Calculated properties

Compound; Space group; System; Theory; Remark; Formation energy [eV]
elemental rhodium; P6₃/mmc; Vac_Rh× (site 2 of 2), 36-atom cell, chemical potentials of the pure elements; PBEsol; -; 2.12
Si₅C; I4̄m2; Vac_Si× (site 2 of 3), 54-atom host supercell, Si-rich regime; PET-OMat-S (machine-learned potential); -; 1.49
HfSnS3Se; P3m1; neutral S vacancy (site 1 of 3), 24-atom cell, from the pure elements; r²SCAN+rVV10; doubtful: it includes the strain energy of another functional's geometry; 2.10
MnCsSb; P4/nmm; Mnᵢ×, 24-atom cell, chemical potentials of the pure elements; r²SCAN; doubtful: it includes the strain energy of another functional's geometry; 2.25
Pd2TeSe3; P21; neutral Pd vacancy (next to 4 Se), 24-atom cell, from the pure elements; PBEsol; doubtful: it includes the strain energy of another functional's geometry; 1.86
dipalladium silicide; P31m; Vac_Si× (site 2 of 2), 27-atom host supercell, Pd-rich regime; PBE; -; 0.55
Hg₂Cd₂SeTe₃; R3m; Vac_Cd× (next to 4 Te), 32-atom cell, chemical potentials of the pure elements; r²SCAN; -; 2.58
In2GaAlP4; R3m; neutral Ga-on-Al antisite, 32-atom cell, from the pure elements; AM05; doubtful: it includes the strain energy of another functional's geometry; 0.29
galena (lead monosulfide); Fm3̄m; Vac_S×, 32-atom host supercell, Pb-rich regime; PET-MAD-S 1.6 (machine-learned potential); -; 1.55
In₅P₄As; Cm; Vac_In× (site 4 of 5), 30-atom cell, chemical potentials of the pure elements; PBEsol; -; 4.21
AlLu₄LiSe₈; F4̄3m; Vac_Se× (next to 1 Al), 28-atom cell, chemical potentials of the pure elements; PET-OMAD-S (machine-learned potential); -; 3.27
PtSiS; P2₁3; Vac_Si×, 24-atom cell, chemical potentials of the pure elements; PBE; -; 3.69